| formula | space group | theory | magnetic moment per atom [μB per atom] |
|---|---|---|---|
| Mg2MnN3 | Cmc21 | DFT (r2SCAN) | 0.00 |
| Cr1 Cs1 Cu1 Se3 | Cmcm, #63 | DFT (PBE) | 0.39 |